DFT-r2SCAN predicts that an O atom (bonded to 2 In, 1 Ga and 1 Zn; 3.71 Å from the defect) at interstitial H (charge -1; as a hydroxyl; nearest metals Zn at 2.5 Å, Ga at 2.5 Å, In at 2.7 Å, In at 2.8 Å and Ga at 3.0 Å) in amorphous 3:2:1 indium-gallium-zinc oxide (remark: such values missed their lab check; a learned potential made the glass; metals trap two of the electrons, and in HSE06 such forms are almost never as stable as charge +1) has a nuclear quadrupole coupling constant C_Q of ¹⁷O of -2.72 MHz and a quadrupolar asymmetry of 0.47.
DD-PBE0 on HSE06 geometries predicts that an arsenic–gallium divacancy in ZB GaAs (q = +1, S = 1/2, approximate Cs symmetry) (remark: sensitive to the k-mesh) has a total spin-up minus spin-down population of the As atoms of 0.85 electrons and a total spin-up minus spin-down population of the Ga atoms of 0.15 electrons.